DFT results

Crystal, Space group, Case, Theory, Remark, Result, experimental value
HfSiO₄, #164, -, HSE06, -, calculated E_gap 5.33 eV, HfSiO4 (amorphous): band gap 6.0 eV
Ga3SbTe6, R3m, -, r²SCAN+D3(BJ), -, calculated E_gap 0.00 eV, -
Nb₃CO₂, #164, using the Nb₃CN₂ cell parameters, GGA-PBEsol, -, electronic density of states near the Fermi level (within about 0.2 eV) 0.401 states/eV per atom, -
Sr₂ZrTiO₆, #123, under 1.5 GPa, GGA-PBE, -, unit-cell parameter a 5.708 Å; lattice parameter c 4.072 Å; calculated density 5.136 g cm⁻³; mean nearest-neighbour distance 2.159 Å; smallest first-neighbour distance of oxygen 1.955 Å; d_max from O to its first coordination shell 2.081 Å, -
BiIn₃O₆, #146, +2% biaxial (0001) strain at constant perpendicular cell length, LDA, -, average electron effective mass 0.85 m_e, -
Mo2SSe3, -, sheet, GGA-PBEsol, doubtful, electron affinity (EA) 4.07 eV, -
VWC₂, #156, using the TaWC₂ cell parameters, GGA-PBE, -, calculated E_gap 0.00 eV, -
In9Al2GaTe3Se9, P31m, -, B3LYP, -, calculated direct band gap 1.550 eV, -
Heusler TmCu₂In, -, -, r²SCAN, -, electronic density of states near the Fermi level (within about 0.2 eV) 2.233 states/eV per atom; avg. Fermi velocity vF 1.296 10⁵ m/s; spin polarisation near the Fermi level -82.68 %; maximum local spin moment 1.653 μ_B, -
rhombohedral As, -, -, PET-OMAD-S (machine-learned potential), doubtful: it relaxed to a cell whose proportions differ from the given one's by over 8%, highest Γ-point phonon frequency of the simulation cell 231.9 1/cm, -
PtCoSi₄, #166, -, GGA-PBE, -, calculated density 6.950 g cm⁻³; mean nearest-neighbour distance 2.346 Å; unit-cell parameter a 3.916 Å; lattice parameter c 19.77 Å; average of the 8 shortest interatomic distances from the Pt site 2.503 Å, -
cubic perovskite LaAlO₃, -, -, GGA-PBE, -, formation energy -3.27 eV per atom, La2Al2O6 (R-3c): formation enthalpy -3588 kJ/mol (298 K)